Compound  Symmetry  Method  Result
SrMg$_4$Ga$_2$  Cmmm  r2SCAN meta-GGA  quadrupole coupling size (Ga) 7.15 MHz; highest NQR line (Ga) 3.58 MHz
Ni$_2$CrO$_2$(BO$_3$)  Pbam  r²SCAN+U shifted to the HSE06 gap  refractive index at long wavelengths 1.99; electronic permittivity 3.97; refractive index at 589 nm 2.03; birefringence at long wavelengths 0.052; birefringence at 589 nm 0.059; Abbe number 35
wurtzite CdTe  P63mc  r²SCAN shifted to the HSE06 gap + spin-orbit coupling  theoretical onset above band gap 0.12 eV; onset of direct absorption at 10 per μm 2.90 eV; direct absorption at 589 nm 3.8 per μm; efficiency of an ideal solar cell 0.5 μm thick by direct absorption 29.6 %
Cs3Tb2Br9  R-3c  r²SCAN+rVV10  electron mass (in the ab plane) 12 m_e; electron mass (along c) 1.6 m_e
TiCu$_8$Zn$_2$  C2/m  r2SCAN meta-GGA  mean Bader charge (Ti) 1.41 e; mean Bader charge (Cu) -0.23 e; mean Bader charge (Zn) 0.20 e
Y3Si6N11  P4bm  r²SCAN + spin-orbit coupling  valence spin splitting 0.00 meV; conduction spin splitting 1 meV
HgIn2NpI6  R3  r²SCAN+U  sizes of spin moments (with spin-orbit coupling, Np) 3.06 μB
CrW$_2$O$_6$  P3  r²SCAN+U  elastic constant (C15) 1.7 GPa